First-principles data

formula  space group  case  theory  remark  ¹⁷O HFC principal value Aii (lowest in magnitude) [MHz]  ¹⁷O principal hyperfine coupling constant (middle by magnitude) [MHz]  ¹⁷O principal hyperfine coupling constant (largest in magnitude) [MHz]  core-polarization contribution to the ¹⁷O isotropic hyperfine coupling constant [MHz]
monoclinic HfO2  P21/c  Si on Hf's site next to Y on Hf's site, charge 0, spin 1/2, about C1 symmetry, nucleus: O with 3 Hf at 2.05 to 2.13 Å, 2.72 Å from the atom with the most spin  HSE  a lower, rearranged state exists  -0.78  -0.89  -9.46  2.20